Calculated properties

reaction step from Zn(C2H5)* and RuF5* to Zn(C2H5)F* and RuF4* on the Ru(0001) facet / rev-vdW-DF2 (remark: further bonds break past the saddle) / d_TS(Ru-F), breaking bond 2.52 angstrom / length of the forming Zn-F bond in the transition state 2.10 angstrom / magnitude of the imaginary frequency at the transition state in the rigid-slab approximation 112 cm-1 / net atomic Bader charges summed over the adsorbate in the transition state -1.21 e / ΔZPE‡ (forward) -0.06 eV